Q: What does r2SCAN+rVV10 give for polar Pca2₁ HfO<sub>2</sub> containing Ni on 9.38% of cation sites together with compensating O-site vacancies on 4.69% of O sites (zero pressure, one Hf<sub>29</sub>Ni<sub>3</sub>O<sub>61</sub> SQS)?
A: The average clamped static dielectric constant is 20.5, the long-axis (a) static dielectric constant, strain-clamped is 18.1, the clamped static relative permittivity along b is 21.4 and the static dielectric constant along the polar c axis at fixed strain is 22.1.

Task: estimate the LC-ωPBE-D3(BJ)/SMD//B3LYP-D4 result for the aqueous cleavage of the Si-O bond of Si(OSi(OH)3)F2-OSi(OH)3 (a cluster model of SiO2) by OH⁻ (3 added explicit waters, c(etchant) = 1 mol/L, along the associative path) (remark: this method missed its lab check).
Answer: free energy of the pre-reaction complex with respect to the isolated reactants at 25 °C -43.6 kJ/mol, Gibbs energy of activation for TS1 measured from the separated reactants (Si-O formation and H transfer, 25 °C) -26.3 kJ/mol, relative Gibbs energy of the intermediate adduct (25 °C, separated reactants taken as zero) -60.9 kJ/mol, ΔG‡(TS2) with respect to the separated reactants for Si–O bond scission at 25 °C -7.5 kJ/mol and free energy of the product complex with respect to the isolated reactants at 25 °C -37.4 kJ/mol

Task: estimate the RPBE on rescaled r2SCAN geometries result for an isolated 0.73 nm thick (111) slab of cubic Mo (space group Im-3m, No. 229) (8 atomic planes, ordered array of 5.8 Cl adatoms per nm² on the upper surface, at 300 K, current flow in the [1-21] direction) (remark: not checked against measurements).
Answer: ballistic conductance per unit width at E − E<sub>F</sub> = -0.2 eV 5.76 G₀/nm, ballistic conductance per unit width at E − E<sub>F</sub> = -0.1 eV 5.91 G₀/nm, ballistic conductance per unit width at E − E<sub>F</sub> = +0.1 eV 4.99 G₀/nm and ballistic conductance per unit width at E − E<sub>F</sub> = +0.2 eV 2.93 G₀/nm

Q: What does RPBE give for Cl at the Cu Σ3 (111)[1-10] symmetric tilt GB (fcc) (one solute per 0.66 nm² of boundary area) (remark: only its sign in r2SCAN was checked against measurements)?
A: The Rice-Wang change in work of separation per solute atom, solute at its most stable site on either fracture surface (negative if embrittling) is -3.44 eV.

Q: What does rev-vdW-DF2//r2SCAN+rVV10 give for bare buckled-dimer Ge(100), p(2×2) cell, following chlorine adsorption to 3.1 × 10¹⁴ cm⁻² (surface area of 1.28 nm² per cell) (remark: r2SCAN+rVV10 missed its lab check on level shifts)?
A: The vacuum level offset between the modified and unmodified surfaces (modified minus unmodified), referenced to the bulk-like region of the slab is 0.90 eV.

Task: estimate the PBE0-D3(BJ)//ωB97X-D3(BJ) result for gaseous GaH2(NHtBu) (name: (tert-butylamido)dihydridogallium) (remark: not checked against measurements; the ion is at best metastable).
Answer: adiabatic electron affinity EA_ad -0.02 eV and vertical detachment energy of the anion 0.75 eV

Q: What does PBEsol ΔSCF on r2SCAN geometries give for substitutional Ta on the Ge site (Ta<sub>Ge</sub>) in rutile GeO<sub>2</sub> (charge +1, atom: O with 2 Ge at 1.89 Å and 1 Ta at 1.97 Å, 2.0 Å from the defect) (remark: such values missed their lab check)?
A: The O 1s binding energy shift with respect to the pristine bulk is 0.51 eV.

Q: What does PBEsol give for Gd,Nb-codoped polar orthorhombic Hf<sub>0.5</sub>Zr<sub>0.5</sub>O<sub>2</sub> (Pca2₁) with 12.5% Gd and 12.5% Nb on the cation sites (mechanically free, single SQS configuration Hf<sub>12</sub>Zr<sub>12</sub>Gd<sub>4</sub>Nb<sub>4</sub>O<sub>64</sub>, uniform polarization flip, spacer layers turn polar and polar layers turn into spacers) (remark: the same calculation in r2SCAN+rVV10 missed its lab check; real films switch at far lower fields)?
A: The forward intrinsic coercive field (maximum-slope estimate from the switching path) is 7.4 MV/cm and the intrinsic coercive field from the maximum slope of the switching path, backward is 10.6 MV/cm.